{"formula": "NbHfCN", "sg": "R3m", "xc": "PET-OMat-S (machine-learned potential)", "heat of formation [eV atom⁻¹]": -1.13}
{"formula": "β-MgAgSb", "sg": "P4/nmm", "xc": "HSE06", "heat of formation [eV atom⁻¹]": -0.28}
{"formula": "intermetallic TiMo3", "sg": "Immm", "xc": "LDA", "heat of formation [eV atom⁻¹]": -0.17}
{"formula": "Y3AlO", "sg": "Pm-3m", "xc": "PBEsol", "heat of formation [eV atom⁻¹]": -1.45}
{"formula": "cubic magnesium dioxide", "measured": "formation enthalpy -148.9 kcal/mol (298 K)", "xc": "HSE06", "remark": "doubtful: it includes the strain energy of another functional's geometry", "heat of formation [eV atom⁻¹]": -1.78}
{"formula": "Ca6Sn2O (calcium tin oxide)", "sg": "Fm-3m", "xc": "HSE06", "heat of formation [eV atom⁻¹]": -1.15}
{"formula": "intermetallic Ag4SnBi", "sg": "F-43m", "xc": "r²SCAN+SOC", "heat of formation [eV atom⁻¹]": 0.13}
{"formula": "VZr2Se2S4", "sg": "C2/m", "xc": "r²SCAN+D3(BJ)", "heat of formation [eV atom⁻¹]": -1.46}
{"formula": "Fr2Ga2P2O", "sg": "C2/m", "xc": "r2SCAN", "heat of formation [eV atom⁻¹]": -0.92}
{"formula": "Zr3W3Ge2Si", "sg": "P-62m", "xc": "HSE06", "heat of formation [eV atom⁻¹]": -0.51}
{"formula": "intermetallic Ti2VNi", "sg": "P4/mmm", "xc": "PET-OMat-S (machine-learned potential)", "heat of formation [eV atom⁻¹]": -0.20}
{"formula": "CsAuZnSe2 (cesium gold zinc selenide)", "sg": "Cmme", "xc": "rev-vdW-DF2", "heat of formation [eV atom⁻¹]": -0.73}